DFT results

Formula & Symmetry & Case & Theory & Result \\
\hline
Mg3Sc6Hf2Te16 & C2/m & - & r2SCAN+rVV10 & density 5.74 g/cm³; energy above competing phases 6 meV/atom; cohesive energy 4.36 eV/atom \\
AlScSr$_2$O$_5$ & Ima2, orthorhombic & - & r2SCAN & density 4.39 g/cm³; energy above competing phases -9 meV/atom; cohesive energy 6.23 eV/atom \\
Ag15Pd2Ir15S32 & P2/m & - & r2SCAN & density 7.62 g/cm³; energy above competing phases 21 meV/atom; cohesive energy 4.33 eV/atom \\
Sn$_8$Ag$_2$Pt$_6$H & P-1, triclinic & spin-paired calculation & r2SCAN & density 11.43 g/cm³; cohesive energy 4.37 eV/atom; states at Fermi level 0.363 per eV per atom \\